DFT results

Formula  Symmetry  System  Method  Remark  Energy of substitution [eV]
MgAg₂GeS₄  I4̄, tetragonal  substitutional Se on the S site (Se_S), on 1 of 16 sublattice sites  SevenNet-l3i5 (machine-learned potential)  -  0.2
BaTl₂S₂ (barium thallium sulfide)  R3̄m, rhombohedral  substitutional Zn on the Tl site (Zn_Tl), on 1 of 14 sublattice sites  r2SCAN  doubtful: it includes the strain energy of another functional's geometry  1.0
Ba₂LaTaO₆ (barium lanthanum tantalum oxide)  R3̄, rhombohedral  substitutional Cd on the La site (Cd_La), on 1 of 4 sublattice sites  r2SCAN+D3(BJ)-ATM  doubtful: it includes the strain energy of another functional's geometry  7.3
Si₂GeSn  P3̄m1, trigonal  substitutional As on the Ge site (As_Ge), on 1 of 8 sublattice sites  HSE06  doubtful: it includes the strain energy of another functional's geometry  0.6
Zr₅Pb₃As (zirconium lead arsenide)  P6₃/mcm, hexagonal  substitutional Zn on the As site (Zn_As), on 1 of 4 sublattice sites  r2SCAN+SOC  doubtful: it includes the strain energy of another functional's geometry  1.5
Zr3O  P6322  Zn substituting for Zr, 1 in 18  LDA  doubtful: it includes the strain energy of another functional's geometry  1.0
Ti₃Ag₃S₈ (titanium silver sulfide)  R3̄m, rhombohedral  substitutional Nb on the Ti site (Nb_Ti), on 1 of 6 sublattice sites  PBEsol  -  0.9
KLiS (potassium lithium sulfide)  P6₃/mmc, hexagonal  substitutional Cl on the S site (Cl_S), on 1 of 8 sublattice sites  r2SCAN  -  1.3
Hf₅Ga₂C₃ (hafnium gallium carbide)  C2/m, monoclinic  substitutional Si on the C site (Si_C) (site 2 of 2), on 1 of 9 sublattice sites  HSE06  -  3.2
Y₄Rh₃Au intermetallic  P4/mmm, tetragonal  substitutional Hf on the Y site (Hf_Y) (13-fold site), on 1 of 16 sublattice sites  SevenNet-l3i5 (machine-learned potential)  -  0.3
Zr₂Pd₉Cu intermetallic  P4/mmm, tetragonal  substitutional Y on the Zr site (Y_Zr), on 1 of 4 sublattice sites  vdW-DF2  doubtful: it includes the strain energy of another functional's geometry  -0.3
silver metaborate  I4̄2d, tetragonal  substitutional P on the O site (P_O), on 1 of 16 sublattice sites  HSE06  doubtful: it includes the strain energy of another functional's geometry  3.6